First-principles data

Crystal; Space group; System; Method; Result
ZrRhCuAl; F-43m, #216; -; r2SCAN meta-GGA; "Zr 4d partial density of states at the Fermi level per eV per Zr atom 1.08; Rh 4d partial density of states at the Fermi level per eV per Rh atom 0.50; Cu 3d partial density of states at the Fermi level per eV per Cu atom 0.27; Al 3p partial density of states at the Fermi level per eV per Al atom 0.48"
La2Rh4IrB4; Fmmm, #69; 193Ir Mössbauer resonance; r2SCAN meta-GGA; δ(Ir) relative to metallic Ir 0.47 mm/s
ZrRuPtIn; I-4m2, #119; -; r2SCAN meta-GGA; average volume per atom 17.2 A^3/atom
CuAg2Zn; Imm2, #44; -; r2SCAN meta-GGA; "ε″ (interband, 0.5 eV) 84; ε″ (interband, 0.75 eV) 62; ε″ (interband, 1 eV) 30; ε″ (interband, 1.25 eV) 13; ε″ (interband, 1.5 eV) 6.6; ε″ (interband, 2 eV) 2.5"